Calculated properties

| compound | space group | theory | remark | formation energy [eV/atom] |
|---|---|---|---|---|
| Sr4CdCuP2As2 | Pm, #6 | MACE-MPA-0 (machine-learned potential) | - | -0.82 |
| Lu2Se3 (lutetium(III) selenide) | C2/m, #12 | PET-OMAD-S (machine-learned potential) | - | -1.63 |
| CuAl5 | I4/mcm, #140 | HSE06 | - | -0.02 |
| Pd3Cu | Pm-3m, #221 | MACE-MPA-0 (machine-learned potential) | - | -0.07 |
| In5GaAs2Bi4 | C2 | PET-OMat-S (machine-learned potential) | - | -0.04 |
| VGaFe2 | P4/mmm, #123 | RPA@r2SCAN | - | -0.21 |
| Au3Si | I4/mcm, #140 | HSE06 | doubtful: it includes the strain energy of another functional's geometry | 0.18 |
| LuSc3S4F4 | I4mm | r2SCAN | - | -3.08 |
| SrYAuSTe2 | Cmcm, #63 | PBEsol | - | -1.33 |
| SrCdO2 | P3121, #152 | r2SCAN+D4 | - | -2.04 |
| Ga7AlN5As3 | P3m1, #156 | HSE06 | - | -0.24 |
| ordered Hf0.5Zr0.5Au2CuZn2 | C2/m, #12 | PBEsol | - | -0.29 |
| KYTe2 | P-3m1, #164 | PET-OMat-S (machine-learned potential) | - | -1.40 |
| Hf6Nb2CrIn3 | Cmmm, #65 | AM05 | doubtful: it includes the strain energy of another functional's geometry | -0.12 |
| Ti2H | C2/m, #12 | RPA@r2SCAN | - | -0.18 |
| KBiF6 (potassium hexafluorobismuthate) | P312, #149 | PET-MAD-S 1.6 (machine-learned potential) | - | -2.38 |
| RbNbF3 | Pm-3m | r2SCAN+D3(BJ) | doubtful: the cells may be in different spin or electronic states, so their differences needn't come from the stated change | -2.31 |
| Ba4Ag3AuSb4 | C2, #5 | r2SCAN+SOC | doubtful: it includes the strain energy of another functional's geometry | -0.92 |
| Al6As5Sb | Pmm2, #25 | PET-OMat-S+D3(BJ) (machine-learned potential) | - | -0.34 |
| MgCu2SiSeTe3 | Cm, #8 | LDA | - | -0.30 |
| MnAlSn | I4mm, #107 | BEEF-vdW | - | 0.07 |
| AgInGeSe4 | I-4, #82 | vdW-DF-cx | doubtful: it includes the strain energy of another functional's geometry | -0.29 |
| NbPd2Al3 | P4/mmm, #123 | PET-OMAD-S (machine-learned potential) | - | -0.68 |
| BaAl2Se4 | Ama2 | MACE-MPA-0 (machine-learned potential) | - | -1.24 |
| Hf2N2S | P63/mmc, #194 | r2SCAN | - | -2.08 |
| Cd6S5Se | R3m, #160 | r2SCAN | - | -0.81 |
| ScAl2N3 | Imm2, #44 | r2SCAN | - | -1.62 |
| ordered PbS0.5Se0.25Te0.25 | Cm, #8 | MACE-MPA-0 (machine-learned potential) | doubtful: it relaxed to a cell whose proportions differ from the given one's by over 8% | -0.43 |
| Co3Ga2Al | P4/mmm | HSE06 | - | -0.20 |
| ordered TiSSe0.5Te0.5 | P3m1, #156 | BEEF-vdW | - | -1.11 |
| RhIn | P213, #198 | r2SCAN | - | -0.39 |
| Au2Cu3In | P-62m, #189 | HSE06 | doubtful: it includes the strain energy of another functional's geometry | -0.05 |